First-principles data

formula	space group	case	functional	remark	maximum site-projected spin moment [μ_B]
MoCs2OF5	-	(100)-cut slab, about 10 Å thick ({110} on the underlying cubic axes), with Cl for the outermost F	PBEsol	-	0.504
RbMnO2	P-1	-	PBEsol	not the ground state	3.202
Sr4MoAlO8	Cmmm	-	r2SCAN	doubtful: differences from other cells or methods may come from unequal k-meshes, smearings or other settings	0.588
monoclinic RhRb2Cs2O4	Cm	-	LDA	doubtful: the run may have ended in a false, metastable or unconverged electronic or spin state	0.033
rhombohedral CaI2 (calcium diiodide)	R-3m	S incorporated on the I sublattice, 1 in 24	r2SCAN+D3(BJ)	doubtful: differences from other cells or methods may come from unequal k-meshes, smearings or other settings	0.679
CrTa4	-	(100)-cut slab, about 7 Å thick ({210} on the underlying cubic axes), with V for the outermost Ta	SCAN+rVV10	doubtful	2.078
monoclinic RhCs4O4	C2/m	-	HISS	-	1.638
orthorhombic FeCa3N3	Cmcm	(001) surface plane, 5.0 Å film	HSE06	-	2.439
Y3ScO6	R-3	Mo substituting for Y, 1 in 12	r2SCAN	doubtful: two programs disagree under PBEsol	1.975
Mg5VO6	C2/m	(010) surface, 13.4 Å film	mBEEF	-	2.666
orthorhombic VLiF4	Cmmm	-	rMS-RPBEl	-	1.892
cubic CrNaCs2F6	Fm-3m	(110) surface plane, 9.2 Å film	HSE06	-	2.588